Simulation summary

formula & symmetry & case & theory & remark & formation enthalpy [eV per atom] \\
\hline
CdMgSSe2Zn & P1 & P1 configuration, 56% heteroatomic pairs & SevenNet-l3i5 (machine-learned potential) & - & -0.88 \\
Cl2FI & P-1 & - & rVV10 & - & -0.83 \\
Cu2HfSe3 & C2/m & - & SOGGA & doubtful: it includes the strain energy of another functional's geometry & -0.70 \\
S6SnTiV & R3 & - & BEEF-vdW & - & -0.81 \\
Pd4RhSc5 & P4/mmm & - & DFT (PBEsol) & - & -0.92 \\
Bi2CaTl2 & Cmcm & - & PET-MAD-S 1.6 (machine-learned potential) & doubtful: it relaxed to a cell whose proportions differ from the given one's by over 8% & -0.35 \\
Au7Ni & I4/mmm & - & BEEF-vdW & - & 0.04 \\
MoReS4 & P-6m2 & - & rev-vdW-DF2 & - & -0.71 \\